Calculated properties

α-cristobalite SiO2(101) with 4.9 single silanols per nm², band of the O-H stretch of weakly hydrogen-bonded OH bonded to Si (2 modes per cell) at the reacting site before the step O-Ru(C5H5)* + HCOOH → O-Ru(O2CH)* + CpH (earlier: RuCp2 binds at O-H and loses Cp as CpH), 1.6 nm² cell by rev-vdW-DF2 => mean bond length ⟨r⟩ of the stretching bonds 0.981 angstrom